{"formula": "Rh", "sg": "No. 225", "case": "aluminum impurity atom on the (111) facet, unreconstructed vicinal (332) surface, close-packed B-type steps (triangular microfacet), terrace width 12.3 Å, one Al atom per 8.0 Å of step length", "xc": "DFT (PBEsol)", "remark": "the same calculation in r2SCAN+rVV10 missed its lab check", "terrace-to-step segregation energy (lowest-energy site on each, positive for enrichment at steps) [eV]": 0.21, "step energy change Δβ per unit length (Al moved from terrace to step) [meV/Å]": -26, "log₁₀(θ_step/θ_terrace) for the most favorable step and terrace sites in the dilute Boltzmann limit at 25 °C": 3.5, "log₁₀(θ_step/θ_terrace) for the most favorable step and terrace sites in the dilute Boltzmann limit at 200 °C": 2.2, "log₁₀(θ_step/θ_terrace) for the most favorable step and terrace sites in the dilute Boltzmann limit at 400 °C": 1.6}